Simulation summary

According to HSE06, BeMgCdSSe$_{2}$ (space group Pmm2) (1 + 1 superlattice) has a volume of 22.5 Å³ per atom.
According to PBEsol, LaAg$_{2}$AlIn intermetallic (space group I4mm) (1 + 1 superlattice) has a volume of 22.3 Å³ per atom.
At the PBEsol level, Cr$_{2}$HfZrTa$_{2}$C$_{6}$ (space group Pmm2) (1 + 1 superlattice) shows a volume of 10.8 Å³ per atom.
At the MACE-MPA-0 (machine-learned potential) level, Mn6O (space group P-31m) shows a volume of 17.3 Å³ per atom.
At the PBEsol level, Ti2CdAu (space group P4mm) (1 + 1 superlattice) shows a volume of 17.1 Å³ per atom.
According to r2SCAN, FePd5 (space group Cmmm) has a volume of 14.6 Å³ per atom.
According to LDA, TaOF$_{2}$ (space group P4/mmm) has a volume of 15.3 Å³ per atom.
At the PBEsol level, CoCuPtAl$_{2}$ intermetallic (space group Pmm2) (1 + 1 superlattice) shows a volume of 12.9 Å³ per atom.